{"formula": "zinc-blende InP", "case": "P-Cd pair (P_In–Cd_In), in the q = -1 charge state", "xc": "DFT-r2SCAN", "Bader charge of P (one atom 4.8 Å from the defect's centre) [e]": -0.82, "Bader charge of P (one atom 5.0 Å from the defect's centre) [e]": -0.81, "Bader charge of In (one atom 5.2 Å from the defect's centre) [e]": 0.80, "Bader charge of P (one atom 5.3 Å from the defect's centre) [e]": -0.82}
{"formula": "zinc-blende GaP", "case": "H-Mg pair (H_i–Mg_Ga), in the q = 0 charge state", "xc": "DFT-r2SCAN", "Bader charge of P (one atom 2.3 Å from the defect's centre) [e]": -0.06, "Bader charge of P (one atom 2.5 Å from the defect's centre) [e]": -1.08, "Bader charge of P (mean over 2 atoms 2.8 Å from the defect's centre) [e]": -1.10, "Bader charge of Ga (mean over 2 atoms 3.6 Å from the defect's centre) [e]": 0.79, "Bader charge of Ga (one atom 3.7 Å from the defect's centre) [e]": 0.80, "Bader charge of Ga (mean over 2 atoms 3.8 Å from the defect's centre) [e]": 0.80}